First-principles data

Calculations on the homogeneous gas reaction TiBr4 + H → TiBr3 + HBr (abstraction by H) with transition-state theory with Eckart tunneling on ωB97M-V//ωB97X-D3(BJ) (remark: not checked against measurements) yield a common logarithm of the limiting high-pressure reaction probability per collision at 100 °C of -4.1, a common logarithm of the limiting high-pressure reaction probability per collision at 200 °C of -3.5, a common logarithm of the limiting high-pressure reaction probability per collision at 300 °C of -3.1 and a common logarithm of the limiting high-pressure reaction probability per collision at 400 °C of -2.7.
With transition-state theory with Eckart tunneling on ωB97M-V//ωB97X-D3(BJ), we obtain for the gas-phase oxidative addition CuCl + N2H4 → Cu(NH2)2Cl (remark: this method missed its lab check on rates; spin-contaminated; may be far slower at low pressure; the pair may be trapped as a complex) a common logarithm of the limiting high-pressure reaction probability per collision at 100 °C of -7.2, a common logarithm of the limiting high-pressure reaction probability per collision at 200 °C of -6.6, a common logarithm of the limiting high-pressure reaction probability per collision at 300 °C of -6.2 and a common logarithm of the limiting high-pressure reaction probability per collision at 400 °C of -5.8.
With transition-state theory with Eckart tunneling on ωB97M-V//ωB97X-D3(BJ), we obtain for B(CH3)3 + SiH4 → CH3B(CH3)SiH3 + CH4 (silylation, gas phase) (remark: not checked against measurements) a common logarithm of the limiting high-pressure reaction probability per collision at 100 °C of -22.9, a common logarithm of the limiting high-pressure reaction probability per collision at 200 °C of -18.9, a common logarithm of the limiting high-pressure reaction probability per collision at 300 °C of -16.3 and a common logarithm of the limiting high-pressure reaction probability per collision at 400 °C of -14.4.
Calculations on the gas-phase formation of Si(CH2CH3)(CH3)3 and ZnH(C2H5) from SiH(CH3)3 and Zn(C2H5)2 via ligand exchange with transition-state theory with Eckart tunneling on ωB97M-V//ωB97X-D3(BJ) (remark: not checked against measurements) yield a common logarithm of the limiting high-pressure reaction probability per collision at 100 °C of -26.2, a common logarithm of the limiting high-pressure reaction probability per collision at 200 °C of -22.0, a common logarithm of the limiting high-pressure reaction probability per collision at 300 °C of -19.2 and a common logarithm of the limiting high-pressure reaction probability per collision at 400 °C of -17.3.
With transition-state theory on r2SCAN+rVV10, we obtain for the reaction [C4H9O3P]H* + Hf(NMe2)4 → [C4H9O3P]Hf(NMe2)3* + HNMe2 (Hf(NMe2)4 = tetrakis(dimethylamido)hafnium) at a full inhibitor layer of butylphosphonic acid (bound by BuPO3H2 + OH* → PC4H10O3* + H2O; 3.4 per nm²), less one molecule per cell, on a-SiO2 slab with 4.1 surface OH per nm² (1.45 nm² supercell, gas pressure 10 Pa) (remark: not checked against measurements; an upper limit; one patch of a glass that a learned potential made; the slab has a lower form; with estimated vibrations) a log10 of the reaction probability per impingement at T = 250 °C of 0.0.
Calculations on the reaction MoOCl4 → MoOCl3* + Cl* at a full inhibitor layer of bis(dimethylamino)dimethylsilane (bound by SiMe2(NMe2)2 → SiC6H17N2* + ½ H2; 2.0 per nm²) on bare Mo(110) (1.54 nm² cell, gas at 10 Pa) with transition-state theory on optB88-vdW//r2SCAN+rVV10 (remark: not checked against measurements; an upper limit; the inhibitors move aside, over an unknown barrier; with estimated vibrations) yield a log10 of the reaction probability per impingement at T = 400 °C of 0.0.
Calculations on CuI + SiH4 → Cu(SiH3) + HI (silylation, gas phase) with transition-state theory with Eckart tunneling on ωB97M-V//ωB97X-D3(BJ) (remark: not checked against measurements) yield a common logarithm of the limiting high-pressure reaction probability per collision at 100 °C of -15.7, a common logarithm of the limiting high-pressure reaction probability per collision at 200 °C of -12.9, a common logarithm of the limiting high-pressure reaction probability per collision at 300 °C of -11.0 and a common logarithm of the limiting high-pressure reaction probability per collision at 400 °C of -9.7.
With transition-state theory with Eckart tunneling on ωB97M-V//ωB97X-D3(BJ), we obtain for the gas-phase ligand exchange WH2Cp2 + Al(CH3)3 → WH(CH3)Cp2 + AlH(CH3)2 (remark: not checked against measurements) a common logarithm of the limiting high-pressure reaction probability per collision at 100 °C of -27.9, a common logarithm of the limiting high-pressure reaction probability per collision at 200 °C of -23.3, a common logarithm of the limiting high-pressure reaction probability per collision at 300 °C of -20.3 and a common logarithm of the limiting high-pressure reaction probability per collision at 400 °C of -18.2.
With transition-state theory with Eckart tunneling on ωB97M-V//ωB97X-D3(BJ), we obtain for the gas-phase reaction HfI4 + SiCl(OSiH3)3 → HfClI3 + SiI(OSiH3)3 (second reactant: a molecular model of a chloride; surface modeled: silica) (remark: not checked against measurements; another of the model's groups binds in the highest saddle, which may lie too low) a common logarithm of the limiting high-pressure reaction probability per collision at 100 °C of -16.3, a common logarithm of the limiting high-pressure reaction probability per collision at 200 °C of -14.5, a common logarithm of the limiting high-pressure reaction probability per collision at 300 °C of -13.3 and a common logarithm of the limiting high-pressure reaction probability per collision at 400 °C of -12.4.
Calculations on the reaction Hf(NO3)4 → HfN4O12* (with its ring open) at a full inhibitor layer of acetic acid (bound by AcOH → C2H3O2* + ½ H2; 7.6 per nm²) on bare Ru(0001) surface (1.57 nm² supercell, gas pressure 10 Pa) with transition-state theory on optB88-vdW//r2SCAN+rVV10 (remark: not checked against measurements; an inhibitor lifts off the surface, over an unknown barrier; includes a rearrangement of the surface; the inhibitors move aside, over an unknown barrier; with estimated vibrations) yield a log10 of the reaction probability per impingement at T = 250 °C of -0.7.
With transition-state theory with Eckart tunneling on ωB97M-V//ωB97X-D3(BJ), we obtain for GaF3 + SiH2Cl2 → Ga(SiHCl2)F2 + HF (silylation, gas phase) (remark: not checked against measurements) a common logarithm of the limiting high-pressure reaction probability per collision at 100 °C of -23.4, a common logarithm of the limiting high-pressure reaction probability per collision at 200 °C of -19.5, a common logarithm of the limiting high-pressure reaction probability per collision at 300 °C of -16.9 and a common logarithm of the limiting high-pressure reaction probability per collision at 400 °C of -15.1.
With transition-state theory on optB88-vdW//r2SCAN+rVV10, we obtain for the reaction [C5H4N]* + Ru(EtCp)2 → EtCp* + [C5H4N]Ru(EtCp)* (Ru(EtCp)2 = bis(ethylcyclopentadienyl)ruthenium) at a full inhibitor layer of pyridine (bound by pyridine → C5H4N* + ½ H2; 4.5 per nm²), less one molecule per cell, on bare TiN(100) (1.78 nm² cell, gas at 10 Pa) (remark: not checked against measurements; a structure isn't fully relaxed; from a constrained structure, not a true saddle; with estimated vibrations) a log10 of the reaction probability per impingement at T = 250 °C of -53.9.
With transition-state theory with Eckart tunneling on ωB97M-V//ωB97X-D3(BJ), we obtain for the gas-phase reaction NH3 + SiF(OSiH3)3 → HF + Si(NH2)(OSiH3)3 (second reactant: a molecular model of a fluoride; surface modeled: silica) (remark: not checked against measurements) a common logarithm of the limiting high-pressure reaction probability per collision at 100 °C of -17.9, a common logarithm of the limiting high-pressure reaction probability per collision at 200 °C of -15.2, a common logarithm of the limiting high-pressure reaction probability per collision at 300 °C of -13.4 and a common logarithm of the limiting high-pressure reaction probability per collision at 400 °C of -12.1.
With transition-state theory on HSE06-D3(BJ)//r2SCAN+rVV10, we obtain for the reaction O-H* + HfCp(NMe2)3 → O-Hf(C5H5)(NMe2)2* + HNMe2 (HfCp(NMe2)3 = (cyclopentadienyl)tris(dimethylamido)hafnium) on amorphous MoO3 surface bearing 4.1 OH groups per square nanometer, a model of the native oxide on Mo metal (1.46 nm² supercell, gas pressure 10 Pa) (remark: r2SCAN+rVV10 missed its lab check on sticking probabilities; an upper limit; its electronic state is in doubt; no saddle was found; one patch of a glass that a learned potential made) a log10 of the reaction probability per impingement at T = 250 °C of 0.0.
Calculations on the oxidative addition reaction RhCl(PF3) + H2O → RhH(OH)Cl(PF3) in the gas phase with transition-state theory with Eckart tunneling on ωB97M-V//ωB97X-D3(BJ) (remark: this method missed its lab check on rates; needs a change of spin, so may be far slower; may be far slower at low pressure) yield a log₁₀ reaction probability per collision (100 °C, singlet surface, high-pressure limit) of -9.7, a log₁₀ reaction probability per collision (200 °C, singlet surface, high-pressure limit) of -8.6, a log₁₀ reaction probability per collision (300 °C, singlet surface, high-pressure limit) of -7.9 and a log₁₀ reaction probability per collision (400 °C, singlet surface, high-pressure limit) of -7.4.
Calculations on the reaction [C2H3O2]* + Mo(C6H6)2 → [C2H3O2]Mo(C6H6)* + C6H6 at a full inhibitor layer of acetic acid (bound by AcOH + OH* → C2H3O2* + H2O; 5.4 per nm²), less one molecule per cell, on amorphous Al2O3 with 7.2 OH per nm² (1.11 nm² cell, gas at 10 Pa) with transition-state theory on optB88-vdW//r2SCAN+rVV10 (remark: not checked against measurements; a lower path may exist; a structure isn't fully relaxed; from a constrained structure, not a true saddle; one patch of a glass that a learned potential made; the constraint may raise the top; the reference layer relaxed to a lower form; the slab has a lower form; the true top may be higher; with estimated vibrations) yield a log10 of the reaction probability per impingement at T = 250 °C of -18.7.
With transition-state theory with Eckart tunneling on ωB97M-V//ωB97X-D3(BJ), we obtain for Ti(CH3)Cl3 + Si2H6 → Ti(SiH3)(CH3)Cl2 + SiH3Cl (silylation, gas phase) (remark: not checked against measurements) a common logarithm of the limiting high-pressure reaction probability per collision at 100 °C of -29.6, a common logarithm of the limiting high-pressure reaction probability per collision at 200 °C of -24.6, a common logarithm of the limiting high-pressure reaction probability per collision at 300 °C of -21.3 and a common logarithm of the limiting high-pressure reaction probability per collision at 400 °C of -18.9.
Calculations on the gas-phase oxidative addition RhH(CO)3 + HI → RhH2I(CO)3 with transition-state theory with Eckart tunneling on ωB97M-V//ωB97X-D3(BJ) (remark: this method missed its lab check on rates; part of the path wasn't followed, so the barrier may be higher; overstated, as the saddle lies below the reactants; may be far slower at low pressure) yield a common logarithm of the limiting high-pressure reaction probability per collision at 100 °C of -2.3, a common logarithm of the limiting high-pressure reaction probability per collision at 200 °C of -2.7, a common logarithm of the limiting high-pressure reaction probability per collision at 300 °C of -2.9 and a common logarithm of the limiting high-pressure reaction probability per collision at 400 °C of -3.0.
Calculations on the reaction RuO4 → RuO3* + O* on bare Ir(111) surface (1.02 nm² supercell, gas pressure 10 Pa) with transition-state theory on rev-vdW-DF2//r2SCAN+rVV10 (remark: this method missed its lab check on sticking probabilities; a higher saddle may lie on the way; a lower, reacted state exists; an upper limit; no saddle was found) yield a log10 of the reaction probability per impingement at T = 250 °C of 0.0.
With transition-state theory with Eckart tunneling on ωB97M-V//ωB97X-D3(BJ), we obtain for the reaction HfI4(g) + SiH3N(CH3)2(g) → Hf(N(CH3)2)I3(g) + SiH3I(g) (ligand exchange) (remark: not checked against measurements) a common logarithm of the limiting high-pressure reaction probability per collision at 100 °C of -10.9, a common logarithm of the limiting high-pressure reaction probability per collision at 200 °C of -9.9, a common logarithm of the limiting high-pressure reaction probability per collision at 300 °C of -9.2 and a common logarithm of the limiting high-pressure reaction probability per collision at 400 °C of -8.7.
Calculations on the gas-phase protolysis Ir(EtCp)(chd) + HCOOH → Ir(HCOO)(chd) + EtCpH (EtCpH: 1-ethylcyclopentadiene, chd: 1,3-cyclohexadiene) with transition-state theory with Eckart tunneling on ωB97M-V//ωB97X-D3(BJ) (remark: this method missed its lab check on rates) yield a common logarithm of the limiting high-pressure reaction probability per collision at 100 °C of -25.8, a common logarithm of the limiting high-pressure reaction probability per collision at 200 °C of -21.7, a common logarithm of the limiting high-pressure reaction probability per collision at 300 °C of -18.9 and a common logarithm of the limiting high-pressure reaction probability per collision at 400 °C of -16.9.
Calculations on the reaction N-H* + Hf(NMe2)4 → N-Hf(NMe2)3* + HNMe2 (Hf(NMe2)4 = tetrakis(dimethylamido)hafnium) at a full inhibitor layer of 1,2,4-triazole (bound by triazole + NH2* → C2H2N3* + NH3; 3.4 per nm²) on amorphous Si3N4 film surface with NH2 and NH site densities of 4.3 and 4.3 nm⁻², respectively (1.16 nm² supercell, gas pressure 10 Pa) with transition-state theory on optB88-vdW//r2SCAN+rVV10 (remark: not checked against measurements; its edge-sharing tetrahedra may be unusually reactive; no saddle was found; one patch of a glass that a learned potential made; the products lie above the transition state; the slab has a lower form; with estimated vibrations) yield a log10 of the reaction probability per impingement at T = 250 °C of -12.0.
With transition-state theory on optB88-vdW//r2SCAN+rVV10, we obtain for the reaction Mo(C6H6)2 → C12H11Mo* + H* (by C-H scission) at a full inhibitor layer of acetylacetone (enol) (bound by Hacac → C5H7O2* + ½ H2; 2.7 per nm²), less one molecule per cell, on bare W(110) surface (1.48 nm² supercell, gas pressure 10 Pa) (remark: not checked against measurements; a spectator ligand has slipped on or left its metal; a structure isn't fully relaxed; other bonds change too; with estimated vibrations) a log10 of the reaction probability per impingement at T = 250 °C of 0.0.
With transition-state theory with Eckart tunneling on ωB97M-V//ωB97X-D3(BJ), we obtain for the gas-phase reaction HfCl4 + Si(OCH3)(OSiH3)3 → Hf(OSi(OSiH3)3)Cl3 + CH3Cl (second reactant: a molecular model of a methoxy group; surface modeled: silica) (remark: not checked against measurements; another of the model's groups binds in the highest saddle, which may lie too low) a common logarithm of the limiting high-pressure reaction probability per collision at 100 °C of -26.3, a common logarithm of the limiting high-pressure reaction probability per collision at 200 °C of -22.3, a common logarithm of the limiting high-pressure reaction probability per collision at 300 °C of -19.6 and a common logarithm of the limiting high-pressure reaction probability per collision at 400 °C of -17.6.